{"compound": "SiGeO4", "space_group": "C2/c", "method": "r²SCAN", "mean distance from Si to its 4 nearest neighbours [Å]": 1.620, "mean distance from Ge to its 4 nearest neighbours [Å]": 1.730}